Simulation summary

Crystal	Symmetry	System	Functional	Remark	Result	experimental value
monoclinic V₂O₅	C2/m, no. 12	nanosheet, 2 layers	rVV10	-	cleavage energy 0.48 J/m2	-
trigonal Sr₂NH	P-3m1, no. 164	-	r2SCAN	-	elastic constant C44 12.87 GPa; Poisson's ratio (Hill average) 0.251; longitudinal speed of sound in a polycrystal 4.242 km/s; transverse speed of sound in a polycrystal 2.445 km/s; elastic Debye temperature 299.4 K	-
KLiCd3O4	Cm	-	PBEsol	-	bulk modulus 73 GPa	-
trigonal SnHfS₄	P3m1, no. 156	lanthanum on the hafnium site (LaHf) (site 1 of 2), 1 in 6	vdW-DF2	doubtful	net spin moment of the cell 0.375 μB; largest spin moment on one atom 0.066 μB	-
Ti2Al5	I4/mmm	V substituting for Ti, 1 in 10	v2-sregTM	-	density of states within about 0.4 eV of the Fermi level 0.692 states/eV per atom	-
trigonal Al₂NbTi₅C₄	P3m1, no. 156	neutral titanium-on-aluminum antisite defect (TiAl) (next to 6 Al, 3 Nb and 3 Ti), 48-atom cell	PBEsol	-	density of states within about 0.4 eV of the Fermi level 0.399 states/eV per atom	-
cubic In₂O₃	-	rhodium on the indium site (RhIn) (site 1 of 2), 1 in 16	GW (G₀W₀@r2SCAN)	-	theoretical widest gap near the Fermi level 1.173 eV; theoretical gap between filled and empty levels 1.167 eV	undoped In2O3 (Ia-3): optical gap 3.7 eV
rhombohedral Ti₂MgCaO₆	R3, no. 146	gallium on the magnesium site (GaMg), 1 in 4	r2SCAN	-	lattice constant a 5.187 Å; lattice constant c 14.21 Å; mean distance from the doped site to its 6 nearest neighbours 2.045 Å; change in volume per atom -0.323 %	-